[GGA-PBEsol] AgLiNbO₆Ta in R3, no. 146, at the lattice parameters of NaLiTaNbO₆ (remark: doubtful): hole mass (harmonic mean over directions) = 1.918 m_e